Task: estimate the PBEsol+D3 result for rock-salt CaSe in Fm-3m (at 2 GPa).
Answer: electron effective mass 0.34 electron masses

Task: estimate the PBEsol result for rock-salt TiN ([110] axis strained uniaxially by -3.6%).
Answer: lowest optical phonon at the zone centre (negative if imaginary) 520.0 cm⁻¹, electron-phonon coupling constant λ 0.650 and electrons' mean free path at 300 K 4.677 nm